Computed values

Within r²SCAN with semicore states, a Ga atom (bonded to 4 O at 1.81 to 1.86 Å) (the lower in coupling of 2 such) in amorphous Ga-Zn oxide (Ga:Zn = 2:1) (defect-free, quenched sample 5) (remark: such values missed their lab check; a learned potential made the glass) is found to have a ⁷¹Ga NMR quadrupolar coupling parameter C_Q of -18.0 MHz.

Within HSE06+D3(BJ), an O vacancy near the interface of amorphous Al2O3 on monolayer MoS2 (2.8 Å into the amorphous Al2O3 from interface 2, at a site bonded to 3 Al) (remark: one site in one model; one charge is only metastable; includes a wider rearrangement of the stack; this method missed its lab check) is found to have a defect level (+1/0) above the valence band edge of monolayer MoS₂ of 2.48 eV, a thermodynamic (+1/0) charge-state transition level below the CB minimum of single-layer MoS₂ of -0.36 eV, a (+1/0) charge transition level above the a-Al₂O₃ VBM of 3.48 eV and a trap level (+1/0) below EC of a-Al₂O₃ of 1.96 eV.